Calculated properties

[r2SCAN+rVV10] 6R-tantalum(IV) sulfide, S-site I (site 1 of 4), 25% I: lattice parameter along the a axis = 3.411 Å, c-axis lattice parameter = 37.35 Å, average distance from the dopant site to its 3 nearest neighbors = 2.852 Å, per-atom volume change ΔV/V_0 = 7.967 %
[DFT (r2SCAN)] Ga3Al5P8 (Amm2), neutral interstitial H, 32-atom cell, from the pure elements: E_form = 2.02 eV
[DFT-PBEsol] BaCa2Mg9 (R-3m), Ca-site Ti, 16.7% Ti (remark: doubtful): near-Fermi-level density of states (DOS, window half-width ≈ 0.4 eV) = 0.693 states/eV per atom, total spin magnetic moment of the cell = 2.489 μ_B, largest atomic spin magnetic moment = 1.837 μ_B
[hybrid DFT (HSE06)] KBiSTe (R3m), (11-20) facet, 4.3 Å film: computed min. direct gap = 2.745 eV
[DFT (r2SCAN)] Sr2Ag3Au3Ga8 (Immm): near-Fermi-level density of states (DOS, window half-width ≈ 0.4 eV) = 0.351 states/eV per atom
[MS1] Ni4S (P-421c), (001) facet, 5.0 Å film: near-Fermi-level density of states (DOS, window half-width ≈ 0.2 eV) = 1.046 states/eV per atom
[BEEF-vdW] Cu2HgGeSe2Te2 (C2), Te-site As, 1 in 8 (remark: doubtful: it includes the strain energy of another functional's geometry): ΔE_sub = 0.53 eV
[hybrid DFT (HSE06)] SrRhAs (P213), (001) facet, 9.7 Å film: vacuum work function = 3.49 eV
[DFT (r2SCAN)] Mg3N2 (Ia-3), F substituting for N (site 1 of 2), 1 in 16: lattice parameter along the a axis = 9.990 Å, average distance from the dopant site to its 6 nearest neighbors = 2.465 Å, per-atom volume change ΔV/V_0 = 1.752 %
[r2SCAN+SOC] Hf4AuZnN2 (P-6m2), (11-20) facet, 6.4 Å film: near-Fermi-level density of states (DOS, window half-width ≈ 0.2 eV) = 0.625 states/eV per atom
[DFT-PBEsol] CdZn3S2Se2 (Cm), (010) facet, 9.9 Å film: CBM depth below vacuum = 3.99 eV
[hybrid DFT (HSE06)] Cs3Ag3AsP (R3m): computed E_gap = 2.12 eV